DFT results

According to TASK, a (0001)-oriented slab of Ti<sub>6</sub>Al<sub>2</sub>O (about 9 Å thick (on the ordered crystal's own axes), with Hf for the outermost Ti) has a work function of 3.83 eV.
According to HSE06, BSi<sub>2</sub>As(110) surface (#122) (7.2 Å film) (remark: doubtful) has a work function of 4.71 eV.
According to HISS, a (100)-oriented slab of BaZnAl<sub>3</sub> (about 13 Å thick, with Cd for the outermost Zn) has a work function of 3.65 eV.
At the PBEsol level, CoPt<sub>3</sub>(10-10) surface (#166) (7.8 Å film) shows a work function of 5.39 eV.
At the WC level, the (100) surface of LaAgSb2 (P4/nmm) (4.4 Å film) shows a work function of 4.31 eV.
According to PBEsol, a (0001)-oriented slab of YbAl<sub>2</sub>Ge<sub>2</sub> (about 14 Å thick) has a work function of 4.20 eV.
At the HSE06 level, Ti<sub>2</sub>NiAu(110) surface (#99) (6.7 Å film) shows a work function of 4.33 eV.
According to optPBE-vdW, the (10-10) surface of Zr3Ru2NiGa3 (P-62m) (18.4 Å film) has a work function of 4.13 eV.
At the r²SCAN level, the (110) surface of VNiGe (P21/m) (11.3 Å film) shows a work function of 4.16 eV.
At the r²SCAN level, a (001)-oriented slab of BaNiSi (about 8 Å thick (on the ordered crystal's own axes), with Ge for the outermost Si) shows a work function of 4.07 eV.
At the r²SCAN level, La<sub>5</sub>IrGa<sub>2</sub>(010) surface (#55) (12.1 Å film) shows a work function of 2.63 eV.
According to PBEsol, ordered YAs<sub>0.2</sub>Sb<sub>0.8</sub>(100) surface (#139) (6.4 Å film) has a work function of 3.94 eV.
At the mBEEF level, LaNiAs<sub>2</sub>(100) surface (#129) (7.9 Å film) shows a work function of 3.73 eV.
According to LDA, a (100) film of BaPdInSn2 (about 10 Å thick (on the ordered crystal's own axes)) has a work function of 3.54 eV.
According to vdW-DF-C09, the (100) surface of LaNi2GeN (Cmcm) (7.3 Å film) has a work function of 3.45 eV.
At the r²SCAN level, the (001) surface of V2WSi6 (C222) (19.1 Å film) shows a work function of 4.18 eV.
At the r²SCAN level, the (0001) surface of Pd3Cu (P63/mmc) (4.4 Å film) shows a work function of 5.10 eV.
At the PBEsol level, IrSnSe(110) surface (#14) (8.6 Å film) shows a work function of 5.09 eV.
At the HSE06 level, the (010) surface of La3Au2Si4 (C2/m) (8.5 Å film) shows a work function of 3.39 eV.
At the PBEsol level, MnPd<sub>4</sub>(110) surface (#87) (8.6 Å film) (remark: not the ground state) shows a work function of 4.90 eV.
According to PBEsol, La<sub>2</sub>Ni<sub>2</sub>Ga(100) surface (#127) (7.2 Å film) has a work function of 2.62 eV.
At the PBEsol level, an isolated sheet of NbS<sub>2</sub> (#160) (4 layers) shows a work function of 5.36 eV.
According to r²SCAN, the (100) surface of Hf2CN (P4/nmm) (9.7 Å film) has a work function of 3.18 eV.
At the r²SCAN level, the (100) surface of CaRuCuSi2 (I-4m2) (11.9 Å film) shows a work function of 3.99 eV.
At the optB88-vdW level, a (010)-oriented slab of MoPt<sub>2</sub>Si<sub>2</sub>Ge (about 9 Å thick (on the ordered crystal's own axes), with Ni for the outermost Si) shows a work function of 4.85 eV.
According to PBEsol, HfZr<sub>5</sub>N<sub>5</sub>(100) surface (#12) (14.5 Å film) has a work function of 2.94 eV.
At the MVS level, VSiSb(100) surface (#129) (7.0 Å film) shows a work function of 4.45 eV.
According to HISS, VRh<sub>2</sub>Ga(100) surface (#139) (5.9 Å film) (remark: doubtful) has a work function of 4.33 eV.
According to LDA, MgZrPd<sub>2</sub>(110) surface (#123) (9.1 Å film) has a work function of 4.15 eV.
According to r²SCAN, the (010) surface of Sr2PtZn (Amm2) (6.7 Å film) has a work function of 3.12 eV.
At the vdW-DF level, Au<sub>3</sub>In<sub>4</sub>Sn<sub>2</sub>(100) surface (#119) (9.3 Å film) shows a work function of 4.13 eV.
According to LDA, the (100) surface of NbTe4 (P4/mcc) (13.0 Å film) has a work function of 4.94 eV.